Formula  Space group  Case  Functional  Remark  Result  measured
MgZnSi2O6  C2/c  (110) surface, 12.9 Å film  r²SCAN-L  -  E_vac − E_CBM 3.31 eV  -
Mg₂Cd₂HgTe₅  Cm  -  DFT-HSE06  -  calculated largest spacing between adjacent energy levels near the Fermi level 1.804 eV; calculated energy gap between occupied and unoccupied states 1.804 eV  -
MnGaGe  I4/mmm  (001) surface, 11.5 Å film  DFT-HSE06  doubtful: it includes the strain energy of another functional's geometry  surface energy per unit area 0.78 J/m2  -
rock-salt yttrium monoselenide  Fm3̄m  -  WC  -  mean density of states in a window of roughly ±0.2 eV centred on EF 0.492 states/eV per atom; mean Fermi velocity ⟨vF⟩ 8.491 10⁵ m/s  -
WMo₃P₆As₂  Cm  Si_P defect (site 2 of 6), 1 out of 18  DFT-HSE06  -  substitutional energy 0.71 eV  -
LaPdAuSn2  P4/nmm  -  DFT-PBEsol  without LO-TO splitting  highest-frequency Γ mode without LO–TO splitting 215 1/cm  -
InN  F-43m  Pt substituting for In, 1 in 27  DFT-r2SCAN  -  substitutional energy 4.18 eV  -
pyrite cobalt disulphide  -  -  DFT-r2SCAN  -  mean density of states in a window of roughly ±0.4 eV centred on EF 0.321 states/eV per atom; spin polarization near EF 99.97 %; largest atomic spin magnetic moment 1.049 μB  ordered moment 0.9 μB (pyrite type, for Co, neutron diffraction and NMR)